Simulation summary

Task: estimate the DFT-PBEsol result for orthorhombic Zn4MgSe4Te in Imm2 (ε_biax = -2.4% in the (001) plane) (remark: doubtful).
Answer: hole mass (harmonic mean over directions) 0.276 m_e